Crystal; Case; Functional; Remark; Molecular adsorption energy (negative if bound) [eV]
amorphous HfO2 with 6.7 OH per nm²; "tris(methylcyclopentadienyl)yttrium adsorbed on a full inhibitor layer of aniline (bound by aniline + OH* → C6H6N* + H2O; 4.2 per nm²), 1.19 nm² cell"; HSE06-D3(BJ)//r2SCAN+rVV10; "not checked against measurements; one patch of a glass that a learned potential made"; -0.91
clean TiN(100); "bis(ethylcyclopentadienyl)ruthenium adsorbed on a full inhibitor layer of CF3C2H4SH (bound by CF3C2H4SH → C3H4SF3* + ½ H2; 5.6 per nm²), less one molecule per cell,, in-plane cell area 1.78 nm²"; optB88-vdW//r2SCAN+rVV10; not checked against measurements; -0.95
pristine W(110); "MoCl5 adsorbed on a full inhibitor layer of butanethiol (bound by BuSH → C4H9S* + ½ H2; 6.1 per nm²), less one molecule per cell,, in-plane cell area 1.48 nm²"; rev-vdW-DF2//r2SCAN+rVV10; "not checked against measurements; it binds more strongly between the inhibitors; the adsorbed precursor is ionized, so this holds only at about one per cell; the reference layer relaxed to a lower form"; -1.75
methylated amorphous SiO₂ with 2.8 Si-CH₃/nm² and 1.4 OH/nm² (model of SiOCH); bis(1-dimethylamino-2-propoxo)nickel adsorbed, in-plane cell area 1.45 nm²; ωB97M-V//r2SCAN+rVV10; "not checked against measurements; one patch of a glass that a learned potential made; the slab may have a lower form"; -1.37